DFT-r2SCAN gives an In atom (neighbours O at 2.05, 2.11, 2.13, 2.14 and 2.23 Å; nearest metal Zn at 2.94 Å; 4.37 Å from the defect) at an O vacancy holding one H (charge 0; as H on metal; the missing O was bonded to 2 In, 1 Ga and 1 Zn; nearest metals In at 1.9 Å, In at 2.5 Å, Zn at 2.6 Å, Ga at 2.9 Å and Zn at 3.4 Å) in low-density amorphous InGaZnO4 (4.75 g/cm³) (remark: a learned potential made the glass; it may ionize in a larger cell; this form is never the stable one in HSE06) a s contribution to the local spin moment in the PAW sphere of 0.005 electrons, a n_p↑ − n_p↓ within the atomic PAW sphere of -0.001 electrons and a d-projected spin population within the atomic PAW sphere of 0.000 electrons.
DFT-r2SCAN predicts that an In atom (neighbours O at 2.07, 2.08, 2.11 and 2.12 Å; nearest metal Zn at 2.91 Å; 4.34 Å from the defect) at an O vacancy with one H 3.6 Å away (charge 0; as H on metal; the missing O was bonded to 1 In, 1 Ga and 2 Zn; the metals nearest to the vacant site are In at 2.0 Å, In at 2.0 Å, Zn at 2.1 Å, Ga at 2.6 Å and Zn at 3.3 Å) in amorphous multicomponent oxide with In, Ga and Zn cations in a mole ratio of 1:1:2 (remark: a learned potential made the glass; it may ionize in a larger cell; this form is never the stable one in HSE06) has a s contribution to the local spin moment in the PAW sphere of 0.005 electrons, a n_p↑ − n_p↓ within the atomic PAW sphere of 0.001 electrons and a d-projected spin population within the atomic PAW sphere of 0.000 electrons.
LAK on r2SCAN geometries predicts that an In atom (neighbours O at 2.09, 2.13, 2.15, 2.20 and 2.26 Å; nearest metal Zn at 3.15 Å; 2.28 Å from the defect) at an O vacancy with one H 2.9 Å away (charge 0; as H on metal; the missing O was bonded to 3 In and 1 Zn; the metals nearest to the vacant site are In at 2.1 Å, In at 2.2 Å, Zn at 2.3 Å, In at 2.3 Å and In at 3.6 Å) in amorphous multicomponent oxide with In, Ga and Zn cations in a mole ratio of 4:1:1 (remark: a learned potential made the glass; it may ionize in a larger cell; this form is never the stable one in HSE06) has a s contribution to the local spin moment in the PAW sphere of 0.006 electrons, a n_p↑ − n_p↓ within the atomic PAW sphere of 0.000 electrons and a d-projected spin population within the atomic PAW sphere of 0.002 electrons.